Calculated properties

At the r²SCAN+rVV10 level, oxygen-deficient ferroelectric o-phase HfO₂ (Pca2_1), uncompensated, O-site vacancy fraction 6.25% (mechanically free, Hf₃₂O₆₀ cell, homogeneous polarization reversal along the pathway through the tetragonal polymorph) shows an average volume per cation in the transition-state structure of 32.87 Å^3 and a theoretical E_gap (at the transition state) of 0.94 eV.
According to HSE06 on r²SCAN geometries, an O atom (bonded to 3 In and 1 Zn at 2.00 to 2.19 Å) in a-InGaZnO (In:Ga:Zn = 3:1:2) (sample 3, generated by quenching, no defect introduced) (remark: such values missed their lab check; a learned potential made the glass) has a ¹⁷O quadrupolar coupling constant C_Q of -1.65 MHz.
According to transition-state theory on r²SCAN+rVV10, tricarbonyl(trimethylenemethane)ruthenium adsorbed on a full inhibitor layer of benzenethiol (bound by PhSH → C6H5* + S* + ½ H2; 1.9 per nm²), less one molecule per cell, on bare (0001) face of ruthenium (supercell area of 1.57 nm²) (remark: not checked against measurements; with estimated vibrations) has a molecular desorption activation energy from the local Arrhenius slope at 250 °C of 3.95 eV, a log10 A (s⁻¹), molecular desorption, 250 °C of 18.2, a log10(k_des/s⁻¹) for molecular desorption at 150 °C of -28.9, a log10(k_des/s⁻¹) for molecular desorption at 250 °C of -19.8 and a log10(k_des/s⁻¹) for molecular desorption at 350 °C of -13.8.
According to PBEsol + defect scattering theory, interstitial H in CoSi in P213 (remark: not checked against measurements; only the initial slope, as a whole at.% may add far less; may not be converged with the cell's size) has a specific residual resistivity (dilute limit) of 44.0 μΩ cm per at.%.
According to rev-vdW-DF2, the surface reaction NH(ads) → H(ads) + N(ads) on Al-terminated Al₃Ti(110) (remark: this method missed its lab check) has an activation energy from the adsorbed reactant of 1.30 eV.
According to GGA-PBEsol, atomic oxygen adsorbed on the (111) surface of cubic Rh in Fm3̄m, no. 225 (unreconstructed (557) vicinal, 13.1 Å wide terraces bounded by close-packed A steps (square microfacets), O in mid-terrace hcp hollows with 3 bonds to terrace Rh, adsorbates 8.0 Å apart parallel to the steps) has a vertical distance above the unrelaxed terrace plane of 1.19 Å and a shortest O-Rh interatomic distance of 1.97 Å.
According to r²SCAN, non-polar orthorhombic (Pbcn) HfO2 with Gd on 6.25% of the cation sites, Ce on 3.12% of the cation sites and compensating vacancies on 1.56% of the O sites (stress-free, one quasi-random Hf29Gd2CeO63 cell) (remark: not checked against measurements) has a shortest lattice parameter of the pseudocubic cell of 4.973 Å, an intermediate pseudocubic lattice parameter of 5.249 Å and a longest edge of the pseudocubic cell of 5.717 Å.
At the r²SCAN level, a defect pair of a boron atom occupying a gallium lattice site and a magnesium atom occupying a gallium lattice site in hexagonal GaN (charge -1, C1 symmetry, local vibrational mode: the 5th highest of 8, in a phonon gap) (remark: its lab check passed, but had no case like this) shows a harmonic vibrational frequency of 503 cm⁻¹ and a harmonic local-mode frequency with boron-10 substituted for the defect's boron-11 atom of 510 cm⁻¹.
According to r²SCAN, one additional C atom incorporated in an amorphous Ta₃₆Si₁₄N₅₀ matrix (avg. over cells, w/o ZPE) (remark: not checked against measurements; the glass itself settled at a site, which makes this unsure; a learned potential made the glass) has a solution energy at the most stable site (per atom, from diamond) of 0.10 eV.
At the HSE06 on r²SCAN geometries level, a Zn atom (bonded to 4 O; 2.89 Å from the defect) at an O vacancy holding one H (charge -1; as H on metal; the missing O was bonded to 1 In and 3 Zn; nearest metals Zn at 1.8 Å, Zn at 2.1 Å, In at 2.2 Å, Zn at 2.4 Å and Zn at 3.3 Å) in amorphous In-Zn-O with In:Zn = 1:1 (remark: such values missed their lab check; a learned potential made the glass; it may ionize in a larger cell; metals trap two of the electrons, and in HSE06 such forms are almost never as stable as charge +1) shows a ⁶⁷Zn quadrupolar coupling constant C_Q of 26.5 MHz.
At the rev-vdW-DF2//r²SCAN+rVV10 level, the reaction Al* + 3 F* + Sn(acac)2(g) → Al vacancy + AlF2(acac)(g) + SnF(acac)(g) at a top Al atom (originally bonded to 2 O and 2 F) on amorphous Al₂O₃ surface with an F coverage of 7.2 nm⁻² (cell area 1.11 nm²) (remark: r2SCAN+rVV10 missed its lab check on which materials etch; one patch of a glass that a learned potential made; the surface is metastable, as it has a lower form) shows an overall reaction energy per atom removed of 1.46 eV.
At the r²SCAN+rVV10 level, Na-substituted SrTiO₃ perovskite (2 Na replacing Sr, 1 O vacancy, 4-f.u. cell) (most stable configuration found, cell and ions fully relaxed, Cm symmetry) (remark: not checked against measurements) shows a maximum atomic displacement of O relative to its ideal position of 0.75 Å.